We ran r²SCAN on Mo2Ni6Ru3W [No. 12] (biaxially strained by -2.4% in the (001) plane) and found that its longest Ru bond length in the first coordination shell is 2.626 angstrom and its strain perpendicular to the (001) plane is 1.669 %.

When NbRu2Ta2W [No. 65] (uniaxial [001] strain of -1.5%) is calculated with r²SCAN, the longest Ru bond length in the first coordination shell is 3.231 angstrom and the average transverse strain is 0.489 %.

When RuTa5 [No. 65] (uniaxial [100] strain of +3%) is calculated with r²SCAN, the longest Ru bond length in the first coordination shell is 2.879 angstrom and the average transverse strain is -0.898 %.

We ran r²SCAN on Ir5Ru [No. 65] (biaxially strained by +1% in the (001) plane) and found that its longest Ru bond length in the first coordination shell is 2.717 angstrom and its strain perpendicular to the (001) plane is -0.782 %.

We ran r²SCAN on AsPRu [No. 31] (biaxially strained by +1% in the (001) plane) and found that its longest Ru bond length in the first coordination shell is 2.517 angstrom and its strain perpendicular to the (001) plane is -0.341 %.

We ran r²SCAN on GaMgRu [No. 47] and found that its longest Ru bond length in the first coordination shell is 2.950 angstrom.

When RuSi2Ti2 [No. 71] (biaxially strained by +0.8% in the (001) plane) is calculated with r²SCAN, the longest Ru bond length in the first coordination shell is 2.361 angstrom and the strain perpendicular to the (001) plane is -0.456 %.

When Sc2FeRuIn2 [Amm2] (+1.2% uniaxial strain along [100]) is calculated with HSE, the longest Ru bond length in the first coordination shell is 2.822 angstrom and the average transverse strain is -0.365 %.

When CuNi2Pt2Ru3 [No. 69] is calculated with GGA-PBEsol, the longest Ru bond length in the first coordination shell is 2.659 angstrom.

We ran r²SCAN on orthorhombic B2Ru (biaxially strained by +1% in the (010) plane) and found that its longest Ru bond length in the first coordination shell is 2.297 angstrom and its strain perpendicular to the (010) plane is -0.594 %.

When FeRu3Ga12 [Amm2] (+3.6% biaxial strain in the (001) plane) is calculated with HSE, the longest Ru bond length in the first coordination shell is 2.968 angstrom and the strain perpendicular to the (001) plane is -1.859 %.

We ran r²SCAN+D3(BJ) on Br4C6O6Ru2 [No. 12] (external pressure of 1 GPa) and found that its longest Ru bond length in the first coordination shell is 1.901 angstrom and its volumetric strain is -6.406 %.